DFT results

* W3MoO12 (I4mm), +0.8% uniaxial strain along [001]: MS2 (remark: doubtful) hole mass (harmonic mean over directions) 1.635 m_e
* TiSi3O8 (Fmm2): DFT (PBEsol) hole mass (harmonic mean over directions) 1.596 m_e
* Cs4Au6S5 (P31m): PBEsol+D3(BJ) (remark: doubtful: it relaxed to a cell whose proportions differ from the given one's by over 8%) hole mass (harmonic mean over directions) 1.406 m_e
* Ba2YPaO6 (Fm-3m), at p = 10 GPa: r2SCAN meta-GGA (remark: doubtful) hole mass (harmonic mean over directions) 0.947 m_e
* orthorhombic magnesium metasilicate perovskite, uniaxial [100] strain of +0.75%: DFT-LDA hole mass (harmonic mean over directions) 1.406 m_e, energy relative to the unstrained cell 0.730 meV/atom, uniaxial stress, positive in tension 3.634 GPa
* 2H-gallium(III) phosphide: DFT (PBE) hole mass (harmonic mean over directions) 0.242 m_e, shear modulus (Hill average) 50.54 GPa, Young's modulus (Hill average) 124.1 GPa, elastic constant C11 149.3 GPa, elastic constant C12 45.87 GPa; vs observed: GaP (F-43m): shear modulus 56.5 GPa, Young's modulus 140 GPa; GaP (cubic, F-43m): hole mass 0.6 m_e
* ZrGeSi2O8 (P3m1): revTPSS hole mass (harmonic mean over directions) 2.032 m_e
* ScInAlN3 (P-3m1): DFT (PBE) hole mass (harmonic mean over directions) 0.675 m_e, shear modulus (Hill average) 123.8 GPa, Young's modulus (Hill average) 307.3 GPa, elastic constant C11 379.0 GPa, elastic constant C12 124.5 GPa
* MgZn2Se3 (Imm2), uniaxial [001] strain of +1.5%: DFT (PBEsol) hole mass (harmonic mean over directions) 0.310 m_e, energy relative to the unstrained cell 0.633 meV/atom, uniaxial stress, positive in tension 0.618 GPa
* La4Se3S2O2 (Amm2): PW91 hole mass (harmonic mean over directions) 1.281 m_e
* InAl3N4 (P-6m2): DFT (PBE) hole mass (harmonic mean over directions) 0.547 m_e
* Ga2SeS (P-6m2), under biaxial strain of -3.6% in the (0001) plane, other dimensions fixed: GLLB-SC hole mass (harmonic mean over directions) 0.437 m_e
* MgZn3O4 (Pmm2), uniaxial [100] strain of -0.8%: DFT (PBE) (remark: doubtful) hole mass (harmonic mean over directions) 0.607 m_e
* Hf2ZrTiO8 (P-4m2), at p = 6 GPa: DFT (PBE) (remark: doubtful: the differences between the cells may be largely numerical noise or rounding) hole mass (harmonic mean over directions) 1.187 m_e
* BiSbS3, sheet, in-plane strain: +3%, biaxial: DFT-LDA hole mass (harmonic mean over directions) 1.105 m_e
* rock salt aluminum nitride, at p = 6 GPa: r2SCAN meta-GGA hole mass (harmonic mean over directions) 0.581 m_e
* InGa2N3 (Cm), +2% biaxial strain in the (100) plane, other dimensions held: DFT (PBE) (remark: doubtful: the gap is so narrow that the bands may be inverted) hole mass (harmonic mean over directions) 0.120 m_e
* LuScSi2O7 (C2/c): mBJ hole mass (harmonic mean over directions) 2.696 m_e
* LiInSn2O6 (Pmm2): DFT (PBEsol) (remark: doubtful) hole mass (harmonic mean over directions) 3.175 m_e
* K4AgAuSbAs (Cm), -0.75% biaxial strain in the (001) plane: DFT (PBEsol) hole mass (harmonic mean over directions) 1.361 m_e, energy relative to the unstrained cell 0.467 meV/atom, mean in-plane stress, positive in tension -0.312 GPa
* LiH2N (I-4), at p = 2 GPa: DFT (PBEsol) hole mass (harmonic mean over directions) 3.602 m_e
* Hf3GeO8 (P-4m2), at p = 12 GPa: DFT (PBEsol) hole mass (harmonic mean over directions) 1.225 m_e
* W3MoS8 (Pmm2), -1.5% (010) biaxial strain: GFN1-xTB (tight binding) hole mass (harmonic mean over directions) 0.801 m_e, energy relative to the unstrained cell 5.570 meV/atom, mean in-plane stress, positive in tension -3.570 GPa
* defect chalcopyrite cadmium thioaluminate, +1.2% (110) biaxial strain: PBEsol+D3 (remark: doubtful) hole mass (harmonic mean over directions) 1.508 m_e
* MgZnHf2O6 (R3): DFT (PBEsol) (remark: doubtful) hole mass (harmonic mean over directions) 2.140 m_e
* InAl4P5 (R3m), uniaxial [0001] strain of -2%: DFT (PBE) hole mass (harmonic mean over directions) 0.379 m_e, energy relative to the unstrained cell 3.807 meV/atom, uniaxial stress, positive in tension -2.762 GPa
* GeSiN2O (Cm), under biaxial strain of -1.5% in the (001) plane, other dimensions fixed: DFT (PBEsol) (remark: doubtful) hole mass (harmonic mean over directions) 3.617 m_e
* Cd5MgS3Se3 (P3m1): DFT (PBEsol) hole mass (harmonic mean over directions) 0.299 m_e, shear modulus (Hill average) 16.39 GPa, Young's modulus (Hill average) 44.76 GPa, elastic constant C11 82.90 GPa, elastic constant C12 44.47 GPa
* YIn2AlO6 (R3), uniaxial [0001] strain of +1.6%: DFT (PBE) hole mass (harmonic mean over directions) 2.371 m_e, energy relative to the unstrained cell 1.729 meV/atom, uniaxial stress, positive in tension 2.763 GPa
* Hf2SiN4 (I-42d): LAK hole mass (harmonic mean over directions) 1.022 m_e
* Li2TaSbO6 (R3): PW91 (remark: doubtful) hole mass (harmonic mean over directions) 2.280 m_e
* AlB3N4 (Imm2): PBE+D3(BJ) (remark: doubtful) hole mass (harmonic mean over directions) 1.123 m_e